Q: What does r²SCAN give for Sc4MgAg3 (Pmmm)?
A: The mean atomic volume is 20.6 Å^3/atom.